Calculated properties

crystal & system & method & remark & result \\
\hline
tetragonal GeO2 & vanadium dopant on a Ge site, charge 0, spin 1/2, about D2h symmetry, nucleus: Ge with 6 O at 1.87 to 1.91 Å, 3.44 Å from the atom with the most spin, mean of 4 alike & r2SCAN on HSE06 geometries & - & nuclear quadrupole coupling constant C_Q of ⁷³Ge 16.5 MHz; Voronoi atomic spin population ρ 0.000 electrons \\
corundum (Al2O3) & nearest-neighbor Mg(Al)–Y(Al) pair, charge 0, spin 1/2, about C1 symmetry, nucleus: Al with 6 O at 1.85 to 1.96 Å, 1.96 Å from the atom with the most spin & DD-PBE0 on HSE06 geometries & - & ²⁷Al quadrupolar coupling constant 5.36 MHz; Voronoi atomic spin population ρ 0.001 electrons \\
SiH3SiH2 on Si-terminated tetragonal MoSi2(112) with 2.4 (CH3)3CN nm⁻² preadsorbed & slab cell with a surface area of 1.65 nm² & optB88-vdW//rev-vdW-DF2 & the same calculation in rev-vdW-DF2 missed its lab check on clean surfaces & formation energy referenced to gas-phase SiH4 and H2 -0.49 eV \\
Sn_4 cluster on the bare buckled-dimer Si(100) surface in its p(2×2) cell & lowest total energy among the structures sampled, no cluster-surface reaction & rev-vdW-DF2 & the same calculation in r2SCAN+rVV10 missed its lab check; may include a change of the surface itself; a cluster changed between flat and heaped in this method; the flat form isn't level & binding energy per atom relative to isolated adatoms (positive = bound) 0.27 eV; adatom detachment energy (one atom, final state an isolated adatom) 0.14 eV \\